crystal & space group & case & functional & result \\
\hline
Sr2Au2Sb & P4/mbm, no. 127 & - & LDA & density of states within about 0.4 eV of the Fermi level 0.426 states/eV per atom \\
V5RhSi2 & P-4m2 & neutral Si vacancy, 32-atom cell, from the pure elements & r2SCAN & defect formation energy 4.32 eV \\
WTi2SiC4 & P3m1, no. 156 & W-site Ta (TaW), site fraction 1/4 & PBEsol & substitution energy -1.24 eV \\
Sr2CuO2Br & R-3m & I substituting for Br, 1 in 4 & HSE06 & theoretical widest gap near the Fermi level 4.139 eV; theoretical gap between filled and empty levels 4.139 eV \\